First-principles data

NiPtMoV (No. 47), Fe(V), 1 in 8 | SevenNet-l3i5 (machine-learned potential) | substitutional energy 0.39 eV
SnCd3S4 (No. 123), Se(S) (next to 5 Cd and 1 Sn), 1 in 16 | r2SCAN-L (remark: doubtful: it includes the strain energy of another functional's geometry) | substitutional energy 0.17 eV
Hf3ZrSe3Te5 (P3m1), Bi substituting for Te (site 1 of 5), 1 in 20 | rVV10 | substitutional energy 1.46 eV
Sn4AgIr3Ba2 (No. 21), Al(Sn) (site 1 of 3), 1 in 12 | HSE | substitutional energy -0.05 eV
Mo4NbTa3 (No. 123), Ti(Ta) (site 3 of 3), 1 in 12 | PET-MAD-S 1.6 (machine-learned potential) | substitutional energy 0.24 eV
Ta2TiMgO8 (No. 5), Al(Ti), 1 in 4 | r²SCAN | substitutional energy 3.08 eV
cubic Laves phase Cr2Ti, Co(Ti), 1 in 8 | PET-OMat-S (machine-learned potential) | substitutional energy 1.23 eV
MoNbSe3Te (No. 164), As(Se) (site 3 of 3), 1 in 18 | optB88-vdW (remark: doubtful: it includes the strain energy of another functional's geometry) | substitutional energy 1.33 eV
AuLaSTe (No. 57), Br(S), 1 in 8 | TM (remark: doubtful: it includes the strain energy of another functional's geometry) | substitutional energy 0.59 eV
AgIrMo5Ti (No. 25), Pb(Ag), 1 in 4 | LDA (remark: doubtful: it includes the strain energy of another functional's geometry) | substitutional energy 0.32 eV
Mo2V2Ge3Si5 (No. 38), Zr(V) (next to 3 Ge and 7 Si), 1 in 6 | r2SCAN+rVV10 | substitutional energy 0.47 eV
Al3In2As4Sb (No. 119), Te(As) (site 2 of 2), 1 in 12 | r2SCAN+D3(BJ) (remark: doubtful: it includes the strain energy of another functional's geometry) | substitutional energy 1.23 eV
Ir3Nb (No. 221), Re(Nb), 1 in 8 | r²SCAN | substitutional energy 2.45 eV
BiScMg2O6 (No. 146), Sb(Bi), 1 in 4 | HSE (remark: doubtful: it includes the strain energy of another functional's geometry) | substitutional energy -2.72 eV
BiSn2Pd9 (No. 123), Al(Sn), 1 in 4 | r²SCAN | substitutional energy -0.61 eV
Pt3SrSi2 (No. 191), Sn(Si), 1 in 12 | SOGGA (remark: doubtful: it includes the strain energy of another functional's geometry) | substitutional energy 0.90 eV